Simulation summary

rev-vdW-DF2//r2SCAN+rVV10 predicts that the reaction Cl* + SiH3Me → H* + SiH2MeCl (SiH3Me = methylsilane) on Si(100)-(2×1):Cl with one Cl per dimer atom (1.18 nm² cell) (remark: r2SCAN+rVV10 missed its lab check on barriers) has an activation barrier from the adsorbed state of 1.41 eV and a transition-state energy referenced to the reactants at infinite separation of 1.23 eV.